Computed values

At the EAM (force field) level, AlMo12Ti (space group P2/m) shows an atomic volume of 16 Å³/atom.
According to BEEF-vdW, CaO8V2Zr (space group I-4m2) has a calculated electronic band gap of 2.4 eV.
At the DFT-PBEsol level, Ga2Ni3Sc (space group P63/mmc) shows an elastic stiffness constant C33 of 210.7 GPa, an elastic stiffness constant C44 of 65.06 GPa, a VRH Poisson's ratio of 0.298, a polycrystalline longitudinal sound velocity of 5.669 km/s, a speed of sound (shear waves, polycrystal) of 3.039 km/s and a Θ_D (elastic) of 427.5 K.
According to hybrid DFT (HSE06), the (100) surface of marcasite-type osmium ditelluride (21.1 Å slab) has a WF of 4.6 eV.
At the PBEsol+DMFT level, the (110) surface of CoFe2MnNi2 (space group P4/mmm) (3.4 Å slab) shows a calculated electronic band gap of 0.0 eV.
According to DFT (r2SCAN), a ruthenium atom occupying an iridium lattice site in IrSiTa (space group F-43m) (1 in every 16 substituted) has a length of lattice vector a of 5.916 Å, an average bond length at the dopant site (8 nearest neighbors) of 2.536 Å and a volume change per atom of -0.081 %.
At the r2SCAN+D4 level, the (110) surface of F4O2Rb2Te (space group C2/m) (5.2 Å slab) shows an electron affinity χ of 1.6 eV.
According to MS0, a neutral N vacancy (site 4 of 4) in SrMg3SnN4 (space group Cm) (27-atom cell) has a net spin magnetisation per cell of 1 μB and a maximum local spin moment of 0.062 μB.
At the DFT (r2SCAN) level, a neutral ruthenium-on-gallium antisite (11-fold site) in Ga5HfRu (space group P4/mmm) (supercell of 28 atoms) shows a DOS within ~0.4 eV of E_F of 0.414 states/eV per atom.
At the MACE-MPA-0 (machine-learned potential) level, the (0001) surface of PdRh2 (space group P-3m1) (19.8 Å slab) shows a specific surface energy of 2.1 J m-2.
At the DFT-PBEsol level, the (11-20) surface of CoAg2Al2 (space group R3m) (4.2 Å film) shows a magnetization M of 0.3 Bohr magnetons per atom.
At the hybrid DFT (HSE06) level, a tellurium atom occupying an antimony lattice site in CaCuSb (space group P63/mmc) (1 in every 8 substituted) shows a DOS within ~0.4 eV of E_F of 0.273 states/eV per atom.
According to DFT (r2SCAN), the (100) surface of Y2RhSn (space group P21/m) (5.8 Å film) has a specific surface energy of 1.1 J m-2.
At the DFT-PBEsol level, the neutral hydrogen interstitial in SSiU (space group P4/nmm) (supercell of 24 atoms) shows a largest atomic shift in the host crystal of 0.194 Å.
According to DFT-PBEsol, Al2SiO5 (space group Pnnm) has a calculated largest eigenvalue gap in the neighborhood of the Fermi level of 4.899 eV and a calculated energy separation between the highest filled and lowest empty states of 4.899 eV. As measured, it has a band gap of 9.2 eV (andalusite, 300 K, normal-incidence specular reflectance).
At the hybrid DFT (HSE06) level, C5NSi5W (space group P1) (two dopants in close proximity) shows a DOS within ~0.4 eV of E_F of 0.317 states/eV per atom.
According to DFT (r2SCAN), a hafnium atom occupying a calcium lattice site in CaMg3 (space group P63/mmc) (1 in every 12 substituted) has a DOS within ~0.4 eV of E_F of 0.571 states/eV per atom.
According to r2SCAN+D3(BJ)-ATM, a neutral Pt vacancy (next to 3 Se and 3 Te) in TiPt2Se3Te3 (space group P3m1) (36-atom cell, from the pure elements) (remark: doubtful: it includes the strain energy of another functional's geometry) has a defect formation enthalpy ΔH_f of 2.8 eV.
According to hybrid DFT (HSE06), the (110) surface of MgSc2Zn (space group P4mm) (6.6 Å slab) (remark: doubtful: it includes the strain energy of another functional's geometry) has a specific surface energy of 1.1 J m-2.
At the hybrid DFT (HSE06) level, KO3U (space group Pm-3m) shows an atomic volume of 16 Å³/atom.
According to DFT-PBEsol, Au5BiS4 (space group P-1) has a lowest q = 0 optical phonon frequency ν_opt (minus sign if imaginary) of 13.86 1/cm.
At the DFT-PBEsol level, a neutral silicon vacancy (site 4 of 7) in GeSi (space group P1) (germanium-rich, 28 atoms/cell) shows a defect formation enthalpy ΔH_f of 2.8 eV.
According to DFT (r2SCAN), a neutral germanium vacancy in Fe6Ge2P (space group P-62m) (supercell of 27 atoms) has a DOS within ~0.4 eV of E_F of 0.507 states/eV per atom, a spin polarisation in the vicinity of the Fermi level of -56.24 %, a net spin magnetisation per cell of 39.5 μB and a maximum local spin moment of 2.730 μB.
At the DFT-PBEsol level, a neutral cobalt vacancy in CoPtW2 (space group I4/mmm) (relative to the pure elements, supercell of 36 atoms) shows a defect formation enthalpy ΔH_f of 2.6 eV.
According to DFT-PBEsol, the (11-20) surface of Mo3Nb4W2 (space group P-3m1) (6.8 Å slab) has a DOS within ~0.2 eV of E_F of 1.072 states/eV per atom.
According to hybrid DFT (HSE06), Ge substituting for Sb in Sc4BiSb2 (space group I-42d) (1 in 8) has a DOS within ~0.4 eV of E_F of 0.811 states/eV per atom.
According to hybrid DFT (HSE06), a neutral phosphorus vacancy (next to 2 Al and 2 Ga) in Al4Ga3P7 (space group R3) (relative to the pure elements, supercell of 28 atoms) has a defect formation enthalpy ΔH_f of 4.4 eV.
At the DFT (r2SCAN) level, the (010) surface of Ga3Al2As3Sb2 (space group Cm) (4.1 Å film) shows a specific surface energy of 0.5 J m-2.
At the HSEsol level, the (001) surface of H4PtSr (space group Immm) (10.5 Å slab) shows an ionisation energy of 6.7 eV.
At the DFT (LDA) level, the (100) surface of NpPd2Ge2 (space group I4/mmm) (8.2 Å film) shows a spin polarisation in the vicinity of the Fermi level of 74.30 %.
At the r2SCAN+rVV10 level, Al2CuIr2MnZr2 (space group P-4m2) shows a DOS within ~0.4 eV of E_F of 0.444 states/eV per atom.
At the DFT-PBEsol level, a bismuth atom occupying a selenium lattice site (site 1 of 2) in CdS4Se2Zn5 (space group Pm) (1 in every 4 substituted) (remark: doubtful) shows a net spin magnetisation per cell of 0.107 μB and a maximum local spin moment of 0.025 μB.